First-principles data

formula  symmetry  system  method  remark  calculated band gap [eV]  experiment
BaPtCdSn2  Imm2  -  DFT-HSE06  -  0.00  -
scheelite SrWO<sub>4</sub>  I4<sub>1</sub>/a, tetragonal  -0.8% uniaxial strain along [110]  DFT-PBEsol  -  4.43  -
SrCo<sub>2</sub>Si<sub>2</sub>  I4/mmm, tetragonal  on the lattice of SrCo2Ge2  r2SCAN+rVV10  -  0.00  -
MgBi<sub>2</sub>O<sub>6</sub>  P4<sub>2</sub>/mnm, tetragonal  +1% uniaxial strain along [001]  AM05  doubtful: the k-points may have missed a band edge, or a crossing of bands  0.17  unstrained MgBi2O6 (P42/mnm): optical gap = 1.61 eV (diffuse reflectance)
MnFe<sub>2</sub>Al<sub>3</sub>  P4/mmm, tetragonal  -  r2SCAN+SOC  -  0.00  -
Hf<sub>2</sub>Sb  I4/mmm, tetragonal  -  rMS-RPBEl  -  0.00  -
Li<sub>2</sub>TiN<sub>2</sub>  P-3m1, trigonal  -  DFT (LDA)  -  0.83  -
Sc2Se  P4/nmm  on the lattice of Sc2S  HSE03  -  0.00  -